Computed values

crystal & system & functional & remark & result \\
\hline
the gas-phase silylation SiH(N(CH3)2)3 + SiH4 → CH3N(CH3)SiH(SiH3)N(CH3)CH3 + HN(CH3)2 & - & transition-state theory with Eckart tunneling on PBE0-D3(BJ)//ωB97X-D3(BJ) & not checked against measurements & log10(k$_∞$/cm³ molecule⁻¹ s⁻¹) at 100 °C -37.2; log10(k$_∞$/cm³ molecule⁻¹ s⁻¹) at 200 °C -32.1; log10(k$_∞$/cm³ molecule⁻¹ s⁻¹) at 300 °C -28.8; log10(k$_∞$/cm³ molecule⁻¹ s⁻¹) at 400 °C -26.4 \\
gas-phase formation of Nb(SiHCl$_2$)Cl$_4$ and HCl from NbCl$_5$ and SiH$_2$Cl$_2$ by silylation & - & transition-state theory with Eckart tunneling on PW6B95-D3(BJ)//ωB97X-D3(BJ) & not checked against measurements & log10(k$_∞$/cm³ molecule⁻¹ s⁻¹) at 100 °C -30.8; log10(k$_∞$/cm³ molecule⁻¹ s⁻¹) at 200 °C -27.4; log10(k$_∞$/cm³ molecule⁻¹ s⁻¹) at 300 °C -25.1; log10(k$_∞$/cm³ molecule⁻¹ s⁻¹) at 400 °C -23.5 \\
the gas-phase protolysis MoO2Br2 + CH3CH(CH3)OH → MoO2(CH3CH(CH3)O)Br + HBr & - & transition-state theory with Eckart tunneling on ωB97M-V//ωB97X-D3(BJ) & this method missed its lab check on rates & log10(k$_∞$/cm³ molecule⁻¹ s⁻¹) at 100 °C -18.9; log10(k$_∞$/cm³ molecule⁻¹ s⁻¹) at 200 °C -18.2; log10(k$_∞$/cm³ molecule⁻¹ s⁻¹) at 300 °C -17.8; log10(k$_∞$/cm³ molecule⁻¹ s⁻¹) at 400 °C -17.4 \\
the gas-phase abstraction MoCl5 + CH3 → MoCl4 + CH3Cl & - & transition-state theory with Eckart tunneling on PBE0-D3(BJ)//ωB97X-D3(BJ) & not checked against measurements; overstated, as the saddle lies below the reactants & log10(k$_∞$/cm³ molecule⁻¹ s⁻¹) at 100 °C -14.4; log10(k$_∞$/cm³ molecule⁻¹ s⁻¹) at 200 °C -14.3; log10(k$_∞$/cm³ molecule⁻¹ s⁻¹) at 300 °C -14.2; log10(k$_∞$/cm³ molecule⁻¹ s⁻¹) at 400 °C -14.2 \\
gas-phase ligand exchange Ru(EtCp)2 + AlCl3 → Ru(EtCp)Cl + Al(EtCp)Cl2 & - & transition-state theory with Eckart tunneling on PW6B95-D3(BJ)//ωB97X-D3(BJ) & not checked against measurements; in ωB97M-V at 300 °C it's limited by the products' separation, so only an upper bound & log10(k$_∞$/cm³ molecule⁻¹ s⁻¹) at 100 °C -39.0; log10(k$_∞$/cm³ molecule⁻¹ s⁻¹) at 200 °C -32.3; log10(k$_∞$/cm³ molecule⁻¹ s⁻¹) at 300 °C -27.9; log10(k$_∞$/cm³ molecule⁻¹ s⁻¹) at 400 °C -24.8 \\
WF$_6$ + HN(CH$_3$)$_2$ → W(N(CH$_3$)$_2$)F$_5$ + HF (protonolysis, gas phase) & - & transition-state theory with Eckart tunneling on r2SCAN-D4//ωB97X-D3(BJ) & the same calculation in ωB97M-V missed its lab check on rates & log10(k$_∞$/cm³ molecule⁻¹ s⁻¹) at 100 °C -25.5; log10(k$_∞$/cm³ molecule⁻¹ s⁻¹) at 200 °C -23.1; log10(k$_∞$/cm³ molecule⁻¹ s⁻¹) at 300 °C -21.6; log10(k$_∞$/cm³ molecule⁻¹ s⁻¹) at 400 °C -20.4 \\
the gas-phase reaction Hf(CH3O)3Cp + SiH3NHSiH3 → Hf(N(SiH3)2)(CH3O)2Cp + CH3OH & second reactant: a molecular model of an imide bridge; surface modeled: silicon nitride & transition-state theory with Eckart tunneling on PW6B95-D3(BJ)//ωB97X-D3(BJ) & not checked against measurements & log10(k$_∞$/cm³ molecule⁻¹ s⁻¹) at 100 °C -21.4; log10(k$_∞$/cm³ molecule⁻¹ s⁻¹) at 200 °C -20.4; log10(k$_∞$/cm³ molecule⁻¹ s⁻¹) at 300 °C -19.8; log10(k$_∞$/cm³ molecule⁻¹ s⁻¹) at 400 °C -19.2 \\
gas-phase reaction MoOCl4 + HOSiH2OSiH2OH → MoO(OSiH2OSiH2OH)Cl3 + HCl & second reactant: a molecular model of a pair of neighbouring silanols; surface modeled: silica & transition-state theory with Eckart tunneling on r2SCAN-D4//ωB97X-D3(BJ) & not checked against measurements; a proton relay through the neighboring OH wasn't searched, and can be far lower & log10(k$_∞$/cm³ molecule⁻¹ s⁻¹) at 100 °C -15.5; log10(k$_∞$/cm³ molecule⁻¹ s⁻¹) at 200 °C -15.6; log10(k$_∞$/cm³ molecule⁻¹ s⁻¹) at 300 °C -15.7; log10(k$_∞$/cm³ molecule⁻¹ s⁻¹) at 400 °C -15.7 \\
the gas-phase reaction MoOCl4 + Si(OH)2(OSiH3)2 → Mo(OSi(OH)(OSiH3)2)(OH)Cl4 & second reactant: a molecular model of a geminal silanol; surface modeled: silica & transition-state theory with Eckart tunneling on ωB97M-V//ωB97X-D3(BJ) (ωB97X-V for some structures) & not checked against measurements & log10(k$_∞$/cm³ molecule⁻¹ s⁻¹) at 100 °C -30.2; log10(k$_∞$/cm³ molecule⁻¹ s⁻¹) at 200 °C -27.4; log10(k$_∞$/cm³ molecule⁻¹ s⁻¹) at 300 °C -25.5; log10(k$_∞$/cm³ molecule⁻¹ s⁻¹) at 400 °C -24.1 \\
insertion channel of the gas-phase SiF$_2$ + SiH$_3$N(CH$_3$)$_2$ reaction leading to CH$_3$N(CH$_3$)SiH$_2$SiHF$_2$ & - & transition-state theory with Eckart tunneling on CCSD(T)//ωB97X-D3(BJ) & the same calculation in ωB97M-V missed its lab check on rates; may be far slower at low pressure & log10(k$_∞$/cm³ molecule⁻¹ s⁻¹) at 100 °C -25.3; log10(k$_∞$/cm³ molecule⁻¹ s⁻¹) at 200 °C -23.1; log10(k$_∞$/cm³ molecule⁻¹ s⁻¹) at 300 °C -21.6; log10(k$_∞$/cm³ molecule⁻¹ s⁻¹) at 400 °C -20.6 \\
formation of MoH(O)(OH)Cl$_2$ from MoO$_2$Cl$_2$ and H$_2$ via gas-phase addition & - & transition-state theory with Eckart tunneling on PW6B95-D3(BJ)//ωB97X-D3(BJ) & not checked against measurements; may be far slower at low pressure & log10(k$_∞$/cm³ molecule⁻¹ s⁻¹) at 100 °C -35.6; log10(k$_∞$/cm³ molecule⁻¹ s⁻¹) at 200 °C -30.9; log10(k$_∞$/cm³ molecule⁻¹ s⁻¹) at 300 °C -27.6; log10(k$_∞$/cm³ molecule⁻¹ s⁻¹) at 400 °C -25.3 \\
homogeneous gas-phase protolytic reaction between MoOF$_4$ and HI producing MoOF$_3$I and HF & - & transition-state theory with Eckart tunneling on ωB97M-V//ωB97X-D3(BJ) & this method missed its lab check on rates; part of the path wasn't followed, so the barrier may be higher & log10(k$_∞$/cm³ molecule⁻¹ s⁻¹) at 100 °C -21.8; log10(k$_∞$/cm³ molecule⁻¹ s⁻¹) at 200 °C -20.0; log10(k$_∞$/cm³ molecule⁻¹ s⁻¹) at 300 °C -18.7; log10(k$_∞$/cm³ molecule⁻¹ s⁻¹) at 400 °C -17.8 \\
exchange reaction RhCl(CO)$_2$(g) + SiH$_2$I$_2$(g) → RhI(CO)$_2$(g) + SiH$_2$ClI(g) & - & transition-state theory with Eckart tunneling on CCSD(T)//ωB97X-D3(BJ) & not checked against measurements; overstated, as the saddle lies below the reactants; its basis overbinds saddles with such heavy atoms, so the barrier is probably too low & log10(k$_∞$/cm³ molecule⁻¹ s⁻¹) at 100 °C -9.7; log10(k$_∞$/cm³ molecule⁻¹ s⁻¹) at 200 °C -9.7; log10(k$_∞$/cm³ molecule⁻¹ s⁻¹) at 300 °C -10.2; log10(k$_∞$/cm³ molecule⁻¹ s⁻¹) at 400 °C -10.9 \\
the gas-phase reaction H2O + Si(OH)3(Si(OH)3) → SiH(OH)3 + Si(OH)4 & second reactant: a molecular model of an oxygen vacancy, which is an Si-Si bond; surface modeled: silica & transition-state theory with Eckart tunneling on r2SCAN-D4//ωB97X-D3(BJ) & not checked against measurements & log10(k$_∞$/cm³ molecule⁻¹ s⁻¹) at 100 °C -30.7; log10(k$_∞$/cm³ molecule⁻¹ s⁻¹) at 200 °C -27.3; log10(k$_∞$/cm³ molecule⁻¹ s⁻¹) at 300 °C -25.0; log10(k$_∞$/cm³ molecule⁻¹ s⁻¹) at 400 °C -23.3 \\
exchange reaction MoF$_6$(g) + SiH$_2$Cl$_2$(g) → MoClF$_5$(g) + SiH$_2$ClF(g) & - & transition-state theory with Eckart tunneling on CCSD(T)//ωB97X-D3(BJ) & not checked against measurements; its basis overbinds saddles with such heavy atoms, so the barrier is probably too low & log10(k$_∞$/cm³ molecule⁻¹ s⁻¹) at 100 °C -30.1; log10(k$_∞$/cm³ molecule⁻¹ s⁻¹) at 200 °C -26.8; log10(k$_∞$/cm³ molecule⁻¹ s⁻¹) at 300 °C -24.7; log10(k$_∞$/cm³ molecule⁻¹ s⁻¹) at 400 °C -23.2 \\
oxidative addition RhH(CO)$_3$(g) + SiH$_2$Cl$_2$(g) → RhH(SiH$_2$Cl)Cl(CO)$_3$(g) & - & transition-state theory with Eckart tunneling on PBE0-D3(BJ)//ωB97X-D3(BJ) & the same calculation in ωB97M-V missed its lab check on rates; may be far slower at low pressure & log10(k$_∞$/cm³ molecule⁻¹ s⁻¹) at 100 °C -23.6; log10(k$_∞$/cm³ molecule⁻¹ s⁻¹) at 200 °C -21.8; log10(k$_∞$/cm³ molecule⁻¹ s⁻¹) at 300 °C -20.7; log10(k$_∞$/cm³ molecule⁻¹ s⁻¹) at 400 °C -19.9 \\
insertion channel of the gas-phase SiCl$_2$ + TiCl$_4$ reaction leading to Ti(SiCl$_3$)Cl$_3$ & - & transition-state theory with Eckart tunneling on CCSD(T)//ωB97X-D3(BJ) & the same calculation in ωB97M-V missed its lab check on rates; a lower saddle may exist; overstated, as the saddle lies below the reactants; may be far slower at low pressure; its basis overbinds saddles with such heavy atoms, so the barrier is probably too low & log10(k$_∞$/cm³ molecule⁻¹ s⁻¹) at 100 °C -13.4; log10(k$_∞$/cm³ molecule⁻¹ s⁻¹) at 200 °C -13.6; log10(k$_∞$/cm³ molecule⁻¹ s⁻¹) at 300 °C -13.7; log10(k$_∞$/cm³ molecule⁻¹ s⁻¹) at 400 °C -13.7 \\
gas-phase reaction SiCl3(CH2CH2CH3) + SiH(NH2)3 → SiHCl2(CH2CH2CH3) + SiCl(NH2)3 & second reactant: a molecular model of a hydride on nitride; surface modeled: silicon nitride & transition-state theory with Eckart tunneling on r2SCAN-D4//ωB97X-D3(BJ) & not checked against measurements & log10(k$_∞$/cm³ molecule⁻¹ s⁻¹) at 100 °C -32.5; log10(k$_∞$/cm³ molecule⁻¹ s⁻¹) at 200 °C -29.0; log10(k$_∞$/cm³ molecule⁻¹ s⁻¹) at 300 °C -26.7; log10(k$_∞$/cm³ molecule⁻¹ s⁻¹) at 400 °C -25.1 \\
gas-phase reaction NH3 + Si(OH)(OSiH3)3 → H2O + Si(NH2)(OSiH3)3 & second reactant: a molecular model of a lone silanol; surface modeled: silica & transition-state theory with Eckart tunneling on r2SCAN-D4//ωB97X-D3(BJ) & not checked against measurements & log10(k$_∞$/cm³ molecule⁻¹ s⁻¹) at 100 °C -33.6; log10(k$_∞$/cm³ molecule⁻¹ s⁻¹) at 200 °C -29.7; log10(k$_∞$/cm³ molecule⁻¹ s⁻¹) at 300 °C -27.1; log10(k$_∞$/cm³ molecule⁻¹ s⁻¹) at 400 °C -25.2 \\
gas-phase protolysis Cu(hfac)(vtms) + HCl → Cu(vtms)Cl + Hhfac & Hhfac: hexafluoroacetylacetone (enol), hfac: hexafluoroacetylacetonate, vtms: vinyltrimethylsilane, SiC5H12 & transition-state theory with Eckart tunneling on PW6B95-D3(BJ)//ωB97X-D3(BJ) & the same calculation in ωB97M-V missed its lab check on rates & log10(k$_∞$/cm³ molecule⁻¹ s⁻¹) at 100 °C -14.6; log10(k$_∞$/cm³ molecule⁻¹ s⁻¹) at 200 °C -14.5; log10(k$_∞$/cm³ molecule⁻¹ s⁻¹) at 300 °C -14.4; log10(k$_∞$/cm³ molecule⁻¹ s⁻¹) at 400 °C -14.3 \\
the gas-phase protolysis Ir(acac)(CO)2 + N2H4 → Ir(NH2NH)(CO)2 + Hacac & Hacac: acetylacetone (enol), acac: acetylacetonate & transition-state theory with Eckart tunneling on PBE0-D3(BJ)//ωB97X-D3(BJ) & the same calculation in ωB97M-V missed its lab check on rates & log10(k$_∞$/cm³ molecule⁻¹ s⁻¹) at 100 °C -26.0; log10(k$_∞$/cm³ molecule⁻¹ s⁻¹) at 200 °C -23.5; log10(k$_∞$/cm³ molecule⁻¹ s⁻¹) at 300 °C -21.9; log10(k$_∞$/cm³ molecule⁻¹ s⁻¹) at 400 °C -20.7 \\
the gas-phase protolysis SiCl(CH3)3 + HI → SiI(CH3)3 + HCl & - & transition-state theory with Eckart tunneling on PW6B95-D3(BJ)//ωB97X-D3(BJ) & the same calculation in ωB97M-V missed its lab check on rates & log10(k$_∞$/cm³ molecule⁻¹ s⁻¹) at 100 °C -34.1; log10(k$_∞$/cm³ molecule⁻¹ s⁻¹) at 200 °C -29.6; log10(k$_∞$/cm³ molecule⁻¹ s⁻¹) at 300 °C -26.7; log10(k$_∞$/cm³ molecule⁻¹ s⁻¹) at 400 °C -24.6 \\
the gas-phase reaction Ti(N(CH3)2)4 + Si(OH)(NH2)3 → Ti(OSi(NH2)3)(N(CH3)2)3 + HN(CH3)2 & second reactant: a molecular model of a silanol on nitride; surface modeled: silicon nitride & transition-state theory with Eckart tunneling on r2SCAN-D4//ωB97X-D3(BJ) & not checked against measurements; overstated, as the saddle lies below the reactants & log10(k$_∞$/cm³ molecule⁻¹ s⁻¹) at 100 °C -13.9; log10(k$_∞$/cm³ molecule⁻¹ s⁻¹) at 200 °C -14.6; log10(k$_∞$/cm³ molecule⁻¹ s⁻¹) at 300 °C -15.0; log10(k$_∞$/cm³ molecule⁻¹ s⁻¹) at 400 °C -15.2 \\
oxidative addition NiCl$_2$(g) + Si$_2$H$_6$(g) → Ni(SiH$_3$)$_2$Cl$_2$(g) & - & transition-state theory with Eckart tunneling on r2SCAN-D4//ωB97X-D3(BJ) & the same calculation in ωB97M-V missed its lab check on rates; spin-contaminated; part of the path wasn't followed, so the barrier may be higher; needs a change of spin, so may be far slower; may be far slower at low pressure; a path in another spin may be far faster & log10 of the HPL rate coefficient (cm³ molecule⁻¹ s⁻¹) on the singlet PES at 100 °C -13.6; log10 of the HPL rate coefficient (cm³ molecule⁻¹ s⁻¹) on the singlet PES at 200 °C -13.7; log10 of the HPL rate coefficient (cm³ molecule⁻¹ s⁻¹) on the singlet PES at 300 °C -13.7; log10 of the HPL rate coefficient (cm³ molecule⁻¹ s⁻¹) on the singlet PES at 400 °C -13.7 \\
gas-phase protolysis Ni(CH2CHCH2)Cp + HI → NiCpI + CH3CHCH2 & - & transition-state theory with Eckart tunneling on r2SCAN-D4//ωB97X-D3(BJ) & the same calculation in ωB97M-V missed its lab check on rates; needs a change of spin, so may be far slower & log10 k$_{HPL}$ (triplet pathway, T = 100 °C, k in cm³/molecule/s) -23.7; log10 k$_{HPL}$ (triplet pathway, T = 200 °C, k in cm³/molecule/s) -21.1; log10 k$_{HPL}$ (triplet pathway, T = 300 °C, k in cm³/molecule/s) -19.3; log10 k$_{HPL}$ (triplet pathway, T = 400 °C, k in cm³/molecule/s) -18.1 \\
gas-phase reaction MoOF4 + SiCl(OSiH3)3 → MoOClF3 + SiF(OSiH3)3 & second reactant: a molecular model of a chloride; surface modeled: silica & transition-state theory with Eckart tunneling on ωB97M-V//ωB97X-D3(BJ) & not checked against measurements & log10(k$_∞$/cm³ molecule⁻¹ s⁻¹) at 100 °C -25.0; log10(k$_∞$/cm³ molecule⁻¹ s⁻¹) at 200 °C -23.2; log10(k$_∞$/cm³ molecule⁻¹ s⁻¹) at 300 °C -22.0; log10(k$_∞$/cm³ molecule⁻¹ s⁻¹) at 400 °C -21.1 \\
gas-phase ligand exchange Ru(C2H5)Cp(CO)2 + AlH(CH3)2 → RuHCp(CO)2 + Al(C2H5)(CH3)2 & - & transition-state theory with Eckart tunneling on PW6B95-D3(BJ)//ωB97X-D3(BJ) & not checked against measurements & log10(k$_∞$/cm³ molecule⁻¹ s⁻¹) at 100 °C -29.7; log10(k$_∞$/cm³ molecule⁻¹ s⁻¹) at 200 °C -26.7; log10(k$_∞$/cm³ molecule⁻¹ s⁻¹) at 300 °C -24.7; log10(k$_∞$/cm³ molecule⁻¹ s⁻¹) at 400 °C -23.3 \\
the gas-phase addition VOCl3 + HCl → V(OH)Cl4 & - & transition-state theory with Eckart tunneling on PW6B95-D3(BJ)//ωB97X-D3(BJ) & not checked against measurements; may be far slower at low pressure & log10(k$_∞$/cm³ molecule⁻¹ s⁻¹) at 100 °C -28.3; log10(k$_∞$/cm³ molecule⁻¹ s⁻¹) at 200 °C -25.1; log10(k$_∞$/cm³ molecule⁻¹ s⁻¹) at 300 °C -23.0; log10(k$_∞$/cm³ molecule⁻¹ s⁻¹) at 400 °C -21.5 \\
homogeneous gas-phase protolytic reaction between WO$_2$Cl$_2$ and HI producing WO$_2$ClI and HCl & - & transition-state theory with Eckart tunneling on r2SCAN-D4//ωB97X-D3(BJ) & the same calculation in ωB97M-V missed its lab check on rates & log10(k$_∞$/cm³ molecule⁻¹ s⁻¹) at 100 °C -20.5; log10(k$_∞$/cm³ molecule⁻¹ s⁻¹) at 200 °C -19.0; log10(k$_∞$/cm³ molecule⁻¹ s⁻¹) at 300 °C -18.0; log10(k$_∞$/cm³ molecule⁻¹ s⁻¹) at 400 °C -17.2 \\
the gas-phase abstraction Ru(cymene)(tmm) + OH → Ru(cyclo[C(C(CH3)2)CHCHC(CH3)CHCH])(tmm) + H2O & cymene: p-cymene, tmm: trimethylenemethane & transition-state theory with Eckart tunneling on r2SCAN-D4//ωB97X-D3(BJ) & not checked against measurements; overstated, as the saddle lies below the reactants & log10(k$_∞$/cm³ molecule⁻¹ s⁻¹) at 100 °C -9.3; log10(k$_∞$/cm³ molecule⁻¹ s⁻¹) at 200 °C -9.2; log10(k$_∞$/cm³ molecule⁻¹ s⁻¹) at 300 °C -9.2; log10(k$_∞$/cm³ molecule⁻¹ s⁻¹) at 400 °C -9.2 \\
formation of MoO(OH)F$_2$I from MoO$_2$F$_2$ and HI via gas-phase addition & - & transition-state theory with Eckart tunneling on r2SCAN-D4//ωB97X-D3(BJ) & not checked against measurements; may be far slower at low pressure & log10(k$_∞$/cm³ molecule⁻¹ s⁻¹) at 100 °C -18.5; log10(k$_∞$/cm³ molecule⁻¹ s⁻¹) at 200 °C -17.4; log10(k$_∞$/cm³ molecule⁻¹ s⁻¹) at 300 °C -16.7; log10(k$_∞$/cm³ molecule⁻¹ s⁻¹) at 400 °C -16.2 \\
the gas-phase oxidative addition W(CO)5 + SiH2Cl2 → W(SiH2Cl)Cl(CO)5 & - & transition-state theory with Eckart tunneling on r2SCAN-D4//ωB97X-D3(BJ) (ωB97X-V for some structures) & the same calculation in ωB97M-V missed its lab check on rates; overstated, as the saddle lies below the reactants; may be far slower at low pressure & log10(k$_∞$/cm³ molecule⁻¹ s⁻¹) at 100 °C -15.5; log10(k$_∞$/cm³ molecule⁻¹ s⁻¹) at 200 °C -15.4; log10(k$_∞$/cm³ molecule⁻¹ s⁻¹) at 300 °C -15.3; log10(k$_∞$/cm³ molecule⁻¹ s⁻¹) at 400 °C -15.2 \\